Simulation summary

a mean-field microkinetic model on rev-vdW-DF2 (worse than guessing on published processes) predicts that rhodium thermal ALD on the Rh(211) surface by alternating Rh(CH2CHCH2)(CO)2 and HCOOH pulses (doses: 10 Pa for 2 s then 100 Pa for 10 s, with 5 s purges) (remark: this model missed its lab check; every site acts as a step edge in the model; the precursor already loosens a ligand as it lands; the model has no sink for the precursor's carbon, so any that stays limits growth; no growth of Rh, with solid C favoured; that may be false, as this functional puts deposition too far uphill; not yet steady) has a net Rh GPC at 100 °C of 0.013 atoms/nm².